Computed values

formula	system	theory	remark	bond length Mo-H [Å]	shortest bond length Mo-Mo [Å]	longest bond length Mo-Mo [Å]	bond length Mo-C (to the adsorbate) [Å]
clean Mo(110)	surface Mo atom (bonded to H and 10 Mo, and to C of the adsorbate; 0.2 Å above the adsorbate-free surface's top heavy atom) beside intact adsorbed InMe3, coverage 0.89 per nm²	r2SCAN+rVV10	partly dissociated, with a bond stretched by over 18%; at best metastable, as a reacted form is lower	2.13	2.75	3.23	2.21